{"compound": "ZrTa3Si2", "space_group": "Fmm2, orthorhombic", "method": "r2SCAN meta-GGA", "stiffness matrix element C44 [GPa]": 96.6, "stiffness matrix element C55 [GPa]": 153, "stiffness matrix element C66 [GPa]": 154}
{"compound": "Y2Pt3InGa4", "space_group": "P-4m2, tetragonal", "method": "r2SCAN meta-GGA", "Y 4d orbital occupancy per atom": 1.9, "occupied Y 4d band center relative to the Fermi level [eV]": -2.48, "Pt 5d orbital occupancy per atom": 9.0, "occupied Pt 5d band center relative to the Fermi level [eV]": -3.67, "In 5s orbital occupancy per atom": 0.9, "occupied In 5s band center relative to the Fermi level [eV]": -6.82}
{"compound": "SrMgAl2Ge2", "space_group": "P-3m1, trigonal", "method": "r2SCAN meta-GGA", "ω_p [eV]": 5.70, "square root of the mean-square Fermi velocity [×10⁵ m/s]": 9.74, "resistivity–mean free path product (ρλ) [×10⁻¹⁶ Ω m²]": 16.4, "minimum plasma energy ħω_p [eV]": 2.49, "maximum plasma energy ħω_p [eV]": 6.76, "ρ × λ (best axis) [×10⁻¹⁶ Ω m²]": 12.2}
{"compound": "CrTa2Se4", "space_group": "C2/m, monoclinic", "method": "r2SCAN meta-GGA", "Ta–Se nearest-neighbor distance [Å]": 2.56, "Cr–Se nearest-neighbor distance [Å]": 2.61}